Simulation summary

HSE06 run on CuZrSe2 (P-3m1) finished: calculated bandgap energy = 0.00 eV
r2SCAN+D3(BJ) run on GaSbSeTe2 (Cm) finished: calculated bandgap energy = 0.00 eV